1. Ni8Sb(001) surface (I4/mmm), 7.2-Å-thick slab: DFT-HSE06 (remark: doubtful: the cells may be in different spin or electronic states, so their differences needn't come from the stated change) density of states within about 0.2 eV of the Fermi energy 0.180 states/eV per atom, spin polarization near EF -0.90 %, maximum site-projected spin moment 0.987 μ_B
2. SnGe2SeTe2(010) surface (Cm), 8.4-Å-thick slab: HSE03 electron affinity χ 4.10 eV